Calculated properties

| Formula | Space group | System | Theory | Remark | Result |
|---|---|---|---|---|---|
| monoclinic ZrO2 | P21/c | interstitial C, charge +4, C1 symmetry, local vibrational mode: the highest of 4 | RPBE at r2SCAN's lattice | its lab check passed, but had no case like this; the structure may be metastable in r2SCAN | harmonic frequency ω 1479 cm^-1 |
| AlN(101̄0) with all Al on-top sites singly occupied by NH₂ and all N on-top sites by H | - | band of the bend of NH bonded to three Al (the higher in wavenumber of 2 such; one mode per cell) at the reacting site before the step N-H* + Hf(NEtMe)4 → N-Hf(NEtMe)3* + HNEtMe, cell area 0.9 nm² | DFT (PBEsol) | - | harmonic frequency ω 996 cm^-1 |
| bare beta-Si₃N₄ (0001) | - | band of the symmetric C-H stretch of CH2 bonded to C and N (one mode per cell) at the reacting site after the step Hf(NEtMe)4 → Hf(NEtMe)3* + NEtMe*, cell area 1.5 nm² | DFT (PBEsol) | such values missed their lab check in r2SCAN+rVV10; the product may have lower forms | harmonic frequency ω 2807 cm^-1 |
| α-GaN | - | Si-for-Ga substitution next to a N interstitial (Si_Ga–Nᵢ), charge 0, Cs symmetry, local vibrational mode: the 6th highest of 11 | r2SCAN meta-GGA | may lie within the host's longitudinal optical band | harmonic frequency ω 761 cm^-1; ω_harm (defect ²⁸Si → ³⁰Si) 756 cm^-1; harmonic frequency ω with nitrogen-15 substituted for one nitrogen-14 atom at a distance of 1.79 Å from the defect's silicon 750 cm^-1 |
| otherwise hydrogen-saturated 2×1 germanium (001) surface | - | band of the antisymmetric deformation of SiH3 bonded to Ge (4 modes per cell) at the reacting site after the step Si2H6(g) → SiH3* + SiH3* (at the two atoms of one dimer (bare Ge and bare Ge)), cell area 2.6 nm² | DFT (PBEsol) | the product may have lower forms | intensity-weighted band center in the harmonic approximation 885 cm^-1 |
| bixbyite In2O3 | Ia-3 | C on O's site next to Ge on In's site, charge +3, C1 symmetry, local vibrational mode: the 3rd highest of 4 | RPBE at r2SCAN's lattice | its lab check passed, but had no case like this | harmonic frequency ω 816 cm^-1 |
| 4H-SiC | P63mc | Be on Si's site next to interstitial H, 4H polytype, charge -1, nearly C3v symmetry, local vibrational mode: the 2nd highest of 4, mostly of atoms other than the defect's H and Be, in a phonon gap | HSE06 at r2SCAN's lattice | its lab check passed, but had no case like this | harmonic frequency ω 719 cm^-1 |
| hydroxylated (101) face of α-cristobalite SiO₂ with 4.9 OH nm⁻² present as single silanols | - | band of the bend of OH bonded to Hf and Si (one mode per cell) at the reacting site after the step Hf-O-H* + SiCl4 → Hf-O-SiCl3* + HCl (earlier: HfCl4 binds at O-H and loses Cl as HCl, then H2O replaces the grafted group's Cl with OH, releasing HCl (three times)), cell area 1.6 nm² | r2SCAN+rVV10 | such values missed their lab check in r2SCAN+rVV10; the product may have lower forms | harmonic frequency ω 1018 cm^-1 |